First-principles data

With DFT-PBE, we obtain for Sb substituting for Sn (SbSn) in Si2GeSn in R3m, No. 160 (1 out of 7) a ΔE_sub of 0.42 eV.

With DFT-PBEsol, we obtain for Sb substituting for Ge (SbGe) in a sheet of germanium selenide (GeSe) (1 out of 16) a ΔE_sub of 0.93 eV.

Calculations on Ge substituting for P (GeP) in B2NP in P3m1, No. 156 (1 out of 9) with PET-MAD-S 1.6 (machine-learned potential) yield a ΔE_sub of 2.96 eV.

Calculations on Te substituting for Se (TeSe) (site 1 of 2) in Cd3S2Se in Cm, No. 8 (1 out of 6) with DFT-PBEsol yield a ΔE_sub of 0.57 eV.

With BLYP, we obtain for Nb substituting for vanadium (Nb_V) in VWN2 in Imm2, No. 44 (1 out of 8) (remark: doubtful: it includes the strain energy of another functional's geometry) a ΔE_sub of 0.65 eV.

With DFT-PBEsol, we obtain for As substituting for Te (next to 3 Sb and 3 Te) in GeSb2Te4 in R-3m (1 in 16) a ΔE_sub of 0.02 eV.

Calculations on Ag at a substitutional site (AgCu) in fcc copper (1 out of 27) with PET-OMat-S (machine-learned potential) yield a ΔE_sub of 0.46 eV.

With MACE-MPA-0 (machine-learned potential), we obtain for O substituting for P (OP) in NaCl-type cerium phosphide (1 out of 16) a ΔE_sub of -2.30 eV.

With PBE+D3(BJ), we obtain for In substituting for Hg (InHg) in HgZn2S3 in P63mc, No. 186 (1 out of 6) (remark: doubtful: it includes the strain energy of another functional's geometry) a ΔE_sub of -0.18 eV.

Calculations on As substituting for S (AsS) in wurtzite zinc sulphide (1 out of 18) with SevenNet-l3i5 (machine-learned potential) yield a ΔE_sub of 1.94 eV.

Calculations on Zn substituting for In in Zr2InC MAX phase in P63/mmc (1 in 8) with MACE-MPA-0 (machine-learned potential) yield a ΔE_sub of 0.60 eV.

Calculations on Cd substituting for Pd (4-fold site) in Pd2Si in Pnma (1 in 16) with DFT-PBE (remark: doubtful: it includes the strain energy of another functional's geometry) yield a ΔE_sub of 2.52 eV.